Compound  Space group  Method  Remark  Result
monoclinic BaCuBe2F8  C2/m  r2SCAN+U  -  mean Bader basin volume (Ba) 24.6 Å³; mean Bader basin volume (Cu) 8.7 Å³; mean Bader basin volume (Be) 1.3 Å³; mean Bader basin volume (F) 15.1 Å³
orthorhombic Y2InB2  Cmmm  DFT (r2SCAN)  -  elastic constant (C44) 64.6 GPa; elastic constant (C55) 64.0 GPa; elastic constant (C66) 67.6 GPa
tetragonal FeNi12Si3  P4/mmm  DFT (r2SCAN)  -  site moments (Fe) 3.24 μB
monoclinic Sc3PdSi3  C2/m  DFT (r2SCAN)  -  bulk modulus 117 GPa
tetragonal Cs3Tl2I2Br5  I4/mmm  r2SCAN+rVV10  -  daylight through a 10 nm film 79 %; width of hyperbolic range 0.20 eV; mean interband ε2 from 800 to 2500 nm 1.9
tetragonal La2Mn2O3Se2  I4/mmm  DFT (r2SCAN)  -  magnetic moment 0.00 μB per atom
rhombohedral CuInO3  R3m  DFT (r2SCAN)  -  electrons per atom (filled shells, O 2p) 4.9; band centre from the Fermi level (filled shells, O 2p) -3.83 eV
Ca2CuScO3Se  P4/nmm  DFT (r2SCAN)  -  energy above hull 87 meV/atom; cohesive energy 5.55 eV/atom; density 4.35 g/cm³
tetragonal Ag5Au3  I-4m2  DFT (r2SCAN)  -  states at the Fermi level per eV per atom of its element (Ag 4d) 0.042; states at the Fermi level per eV per atom of its element (Au 5d) 0.065
monoclinic CaLaMnTiO6  Pc  r2SCAN+U  -  density 5.35 g/cm³
monoclinic CsTlF2  C2/m  DFT (r2SCAN)  -  mean Bader basin volume (Cs) 35.0 Å³; mean Bader basin volume (Tl) 31.6 Å³; mean Bader basin volume (F) 16.8 Å³
TaGe2  P6222  DFT (r2SCAN)  -  states at the Fermi level 0.39 per eV per atom
Ba2MgSb2  Cmc21  r2SCAN+rVV10  -  volume 38.1 Å³ per atom
orthorhombic CaPt2Ga5  Immm  DFT (r2SCAN)  metallic, and in good metals electrons carry most of the heat  bulk over shear modulus 2.44; longitudinal sound speed 4.02 km/s; transverse sound speed 2.07 km/s; mean sound speed 2.32 km/s; Debye temperature 262 K; minimum lattice thermal conductivity 0.66 W/(m K)
rhombohedral Y2FeIr3  R-3m  DFT (r2SCAN)  metallic, and in good metals electrons carry most of the heat  bulk over shear modulus 2.42; longitudinal sound speed 4.64 km/s; transverse sound speed 2.40 km/s; mean sound speed 2.68 km/s; Debye temperature 308 K; minimum lattice thermal conductivity 0.78 W/(m K)
trigonal CsLiVCl6  P312  hybrid DFT (HSE06)  -  theoretical least direct gap 2.49 eV
tetragonal Ti2TaPb  P4/mmm  DFT (r2SCAN)  -  quadrupole coupling size (Ta) 2485 MHz; highest NQR line (Ta) 532 MHz; field gradient Vzz (Pb) -16.3 ×10²¹ V/m²; field gradient's asymmetry (Pb) 0.00
Pd2SnGe  P21/m  DFT (r2SCAN)  -  electrons per atom (filled shells, Pd 4d) 9.3; band centre from the Fermi level (filled shells, Pd 4d) -3.82 eV; electrons per atom (filled shells, Sn 5s) 1.4; band centre from the Fermi level (filled shells, Sn 5s) -7.73 eV; electrons per atom (filled shells, Sn 5p) 2.5; band centre from the Fermi level (filled shells, Sn 5p) -3.63 eV
monoclinic Ba2Mg2Bi3  C2/m  r2SCAN+rVV10  -  formation energy -0.88 eV per atom
monoclinic Ba2PtGa  P21/m  DFT (r2SCAN)  -  unscreened plasma energy of free electrons 2.95 eV; least unscreened plasma energy over polarisations 1.82 eV; lowest plasmon 8.60 eV; plasmonic quality −ε1/ε2 at 633 nm 0.16; sunlight absorbed by an opaque piece 49 %; daylight through a 10 nm film 37 %
Al8Si  I4/mmm  DFT (r2SCAN)  -  absorption of a small sphere in water (400 to 700 nm) 2.9 μm²/μm³; absorption of a small sphere in water (700 to 1350 nm) 0.93 μm²/μm³
tetragonal Hf2NbFe  P4/mmm  DFT (r2SCAN)  -  resistivity times mean free path along worst axis 17.1 ×10⁻¹⁶ Ω m²; spin polarisation of current -7 %
rhombohedral Ni4CuZn3  R-3m  DFT (r2SCAN)  elastically unstable  elastic constant (C11) 297 GPa; elastic constant (C12) 143 GPa; elastic constant (C13) 91.5 GPa; elastic constant (C33) 348 GPa; elastic constant (C44) 34.6 GPa; elastic constant (C14) -67.6 GPa
monoclinic Sr2NiPtO6  C2/m  r2SCAN+U  -  formation energy -1.80 eV per atom
monoclinic Rb2MnU2S6  C2/m  hybrid DFT (HSE06)  -  theoretical least direct gap 2.11 eV
tetragonal LuPd2Si2  I4/mmm  DFT (r2SCAN)  -  shear modulus 53.6 GPa; Young's modulus 143 GPa; Poisson ratio 0.34; density 8.93 g/cm³; hydrostatic bulk modulus 143 GPa; universal anisotropy index 0.30
La2EuB10O19  C2  DFT (r2SCAN)  -  distance to the next valence band of its spin 0.00 eV
monoclinic BaSr2Ir  Cm  r2SCAN+rVV10  -  mean Bader basin volume (Ba) 43.0 Å³; mean Bader basin volume (Sr) 42.3 Å³; mean Bader basin volume (Ir) 49.3 Å³
Ba2YFeO5  Cmc21  r2SCAN+U  -  hole mass (along a) 5.6 m_e; hole mass (along b) 36 m_e; hole mass (along c) 43 m_e
orthorhombic Sc4AuSiN  Cmcm  DFT (r2SCAN)  -  mean Bader charge (Sc) 1.61 e; mean Bader charge (Au) -2.34 e; mean Bader charge (Si) -2.15 e; mean Bader charge (N) -1.95 e
triclinic CsLiCuBr4  P-1  r2SCAN+rVV10  -  electron effective mass 8.30 electron masses
cubic TiW  Fd-3m  DFT (r2SCAN)  -  nearest neighbours (Ti–Ti) 2.76 Å; nearest neighbours (W–W) 2.76 Å